Calculated properties

Compound & Space group & Functional & Remark & Result & lab value \\
\hline
tetragonal Ni$_{4}$Pd$_{5}$Cu & P4/mmm, #123 & DFT-r2SCAN & the magnetic order is undecided & largest site-resolved magnetic moment 0.93 μB; saturation magnetisation μ_0M_s 0.37 T; absolute DOS spin polarization at E$_{F}$ 48 %; energy of the lowest non-ferromagnetic order relative to the ferromagnetic state 1 meV per magnetic atom & - \\
TbMo2Fe10 & Immm & DFT-r2SCAN & 4f moments left out & largest site-resolved magnetic moment 2.94 μB; saturation magnetisation μ_0M_s 1.52 T; absolute DOS spin polarization at E$_{F}$ 31 %; energy of the lowest non-ferromagnetic order relative to the ferromagnetic state 114 meV per magnetic atom & TbMo2Fe10 (ThMn12 type, I4/mmm): saturation moment per atom 0.377 μB (4.2 K) \\
trigonal Na$_{4}$Mn$_{2}$Sc$_{3}$RhO$_{10}$ & P3m1, #156 & DFT-HSE06 & - & largest site-resolved magnetic moment 3.94 μB; saturation magnetisation μ_0M_s 0.00 T; energy of the lowest non-ferromagnetic order relative to the ferromagnetic state -224 meV per magnetic atom & - \\
tetragonal MnGeO$_{4}$ & I4$_{1}$md, #109 & DFT-HSE06 & - & largest site-resolved magnetic moment 2.57 μB; saturation magnetisation μ_0M_s 0.00 T; energy of the lowest non-ferromagnetic order relative to the ferromagnetic state -13 meV per magnetic atom & - \\
cubic Sr$_{7}$Tc$_{8}$O$_{24}$ & Pm$\bar{3}$m, #221 & DFT-r2SCAN & - & largest site-resolved magnetic moment 1.27 μB; saturation magnetisation μ_0M_s 0.00 T; absolute DOS spin polarization at E$_{F}$ 0.00 %; energy of the lowest non-ferromagnetic order relative to the ferromagnetic state -354 meV per magnetic atom & - \\
HoCu2O4 & C2/c & DFT-HSE06 & 4f moments left out & largest site-resolved magnetic moment 0.71 μB; saturation magnetisation μ_0M_s 0.00 T; energy of the lowest non-ferromagnetic order relative to the ferromagnetic state -2 meV per magnetic atom & - \\
rhombohedral AlCr$_{2}$TiN$_{4}$ & R$\bar{3}$m, #166 & DFT-r2SCAN & the magnetic order is undecided & largest site-resolved magnetic moment 2.31 μB; energy of the lowest non-ferromagnetic order relative to the ferromagnetic state -1 meV per magnetic atom & - \\
orthorhombic PtAu$_{2}$O$_{5}$ & Pmma, #51 & DFT-r2SCAN & the magnetic order is undecided & largest site-resolved magnetic moment 0.21 μB; saturation magnetisation μ_0M_s 0.03 T; absolute DOS spin polarization at E$_{F}$ 13 %; energy of the lowest non-ferromagnetic order relative to the ferromagnetic state -0.2 meV per magnetic atom & - \\